Computed values

a-In-Si-O (In:Si = 14:1) containing an H_i defect (sample-averaged) was studied in HSE06 + transition-state theory with r2SCAN prefactors (remark: a learned potential made the glass; the activation energy is too high, to judge by measurements on In-Ga-Zn oxides), where its log10 D (cm²/s) at 100 °C, EF at the CBM, with trapping in charge state -1 equals -17.8, its log10 D (cm²/s) at 200 °C, EF at the CBM, with trapping in charge state -1 equals -14.4, its log10 D (cm²/s) at 300 °C, EF at the CBM, with trapping in charge state -1 equals -12.1 and its log10 D (cm²/s) at 400 °C, EF at the CBM, with trapping in charge state -1 equals -10.6.

Within r²SCAN, an O atom (bonded to 3 Ga; 2.52 Å from the defect) at an O vacancy (charge +2; the missing O was bonded to 3 Ga; nearest metals Ga at 2.0 Å, Ga at 2.0 Å, Ga at 2.3 Å, Ga at 2.8 Å and Ga at 3.0 Å) in amorphous In-Ga oxide (In:Ga = 1:5) (remark: such values missed their lab check; a learned potential made the glass) is found to have a C_Q (e²qQ/h) of ¹⁷O of 5.81 MHz and an electric-field-gradient (EFG) asymmetry η of 0.68.